Calculated properties

r²SCAN with HSE06 band edges run on BaCu₂GeS₄ [P3₁21, No. 152], Nd atom occupying a Cu lattice site (remark: further charges may be stable) finished: spectral width of the emission at T = 300 K (e⁻ capture, initial q = +1) = 0.38 eV
r²SCAN with HSE06 band edges run on MgGeN2 [I-42d], Ge vacancy finished: FWHM at 300 K of the luminescence from hole capture by a centre of charge 0 = 0.60 eV
r²SCAN with HSE06 band edges run on Sr2YSbO6 [P21/c], W on Sb's site (remark: further charges may be stable) finished: FWHM at 300 K of the luminescence from hole capture by a centre of charge 0 = 0.71 eV
r²SCAN+rVV10 with HSE06 band edges run on ordered W₀.₅Mo₀.₅S₂ [Cmm2, No. 35], Mo self-interstitial finished: FWHM at 300 K of the luminescence from hole capture by a centre of charge 0 = 0.19 eV
r²SCAN with HSE06 band edges run on orthorhombic perovskite YCoO₃, Co self-interstitial (remark: further charges may be stable) finished: FWHM at 300 K of the luminescence from hole capture by a centre of charge +1 = 0.39 eV
r²SCAN with HSE06 band edges run on K₅Y₂Si₄O₁₃F [P2₁/m, No. 11], Cl atom occupying an O lattice site, Wyckoff position 2e at (0.72, 0.25, 0.49) finished: FWHM at 300 K of the luminescence from hole capture by a centre of charge -1 = 0.86 eV
r²SCAN+rVV10 with HSE06 band edges run on CsCdBr3 [P63/mmc], In on Cd's site (remark: further charges may be stable) finished: FWHM at 300 K of the luminescence from hole capture by a centre of charge -1 = 0.58 eV
r²SCAN with HSE06 band edges run on InVO₄-V, F atom occupying an O lattice site, 4g (0.29, 0.4, 0.04) (remark: further charges may be stable) finished: FWHM at 300 K of the luminescence from hole capture by a centre of charge 0 = 0.55 eV